Within mBJ, Hg2CdMgS4 in R3m is found to have a CBM effective mass of 0.20 m₀.
CoMo in Pnma was studied in PBEsol, where its B0 equals 279 GPa.
Within LDA, TaMoTiSe6 in P3m1 is found to have an E_form of -0.82 eV atom⁻¹.
Ba4AsSe3 in Pm-3m was studied in PET-MAD-S 1.6 (machine-learned potential), where its modulus of rigidity (Hill average) equals 23.35 GPa, its Hill Young's modulus EH equals 58.39 GPa, its elastic stiffness c11 equals 83.22 GPa, its elastic stiffness c12 equals 16.77 GPa, its elastic stiffness c44 equals 18.39 GPa and its νH equals 0.250.
ZnRu3Hf4 in P4/mmm (on the lattice of Hf4Fe3Zn) was studied in r2SCAN, where its elastic stiffness c33 equals 349.5 GPa, its elastic stiffness c44 equals 110.8 GPa, its νH equals 0.298, its longitudinal acoustic velocity (polycrystalline average) equals 5.274 km s⁻¹, its S-wave velocity of the polycrystalline material equals 2.830 km s⁻¹ and its Debye temperature from elastic constants equals 374.7 K.
Within HSE12s, Cd3S2Se in R3m is found to have a theoretical VBM–CBM gap of 1.80 eV.
TiMnFePt in Pmmm was studied in r²SCAN-L, where its DOS within ~0.2 eV of EF equals 0.614 states/eV per atom, its mean carrier speed at the Fermi energy equals 2.906 10⁵ m/s, its spin polarisation of the electronic states near the Fermi level equals -39.26 % and its maximum spin magnetic moment on a single atom equals 3.251 μB.
Within PBEsol, TaCrMg2N4 in P2/m (-0.75% uniaxial strain along [100]) is found to have a magnetic moment per atom of 0.00 Bohr magnetons per atom.